Simulation summary

## Bi10MnTe7 [P-3m1]
r2SCAN+rVV10 results
ρ_calc: 8.27 g/cc
formation energy with respect to competing phases: 27 meV/atom
cohesive energy of the solid: 2.77 eV atom⁻¹
density of states at the Fermi level: 0.04 per eV per atom

## Y3Ni2RhAs3(312) surface [Cmcm], nonmagnetic calculation
r2SCAN meta-GGA results
E_vac − EF: 3.85 eV

## Sr11EuBi12Cu12S36 [Pm]
r2SCANh results
enthalpy of formation: -1.09 eV atom⁻¹

## IrTa7Nb7ReO40 [Cm]
r2SCANh results
theoretical Eg (with SOC): 1.78 eV
formation energy with respect to competing phases: 92 meV/atom

## Ce7Cu2O16 [Fddd]
r2SCAN+U results
remark: the magnetic order is undecided
net magnetic moment μ: 0.00 Bohr magnetons per atom

## CoGa3O6 [P21/m]
r2SCAN+U results
bulk modulus K: 187 GPa

## Ni9Pd4SiTe25 [P3], (0001) surface
the study of adsorption in HSE06 (starting from r2SCAN's structures) results
remark: on one of two sides that nearly tie
HSE06 ΔE_ads(H): -0.39 eV
E_ads(H) − E_ads(S) (HSE06): 0.10 eV

## Ac4SbAs2N [I-42d]
r2SCAN meta-GGA results
enthalpy of formation: -1.54 eV atom⁻¹

## Cu6GeSi2S9 [Cc]
r2SCAN meta-GGA results
enthalpy of formation: -0.51 eV atom⁻¹

## Ba2C7O [C2/m]
r2SCAN meta-GGA results
enthalpy of formation: -0.64 eV atom⁻¹

## Hf2Ta4Rh7GeSb5Te [P1], (100) surface
r2SCAN meta-GGA results
remark: may be polar
surface energy per unit area: 1.58 J/m²

## Pt6B(021) surface [C2/c]
r2SCAN meta-GGA results
surface energy per unit area: 1.74 J/m²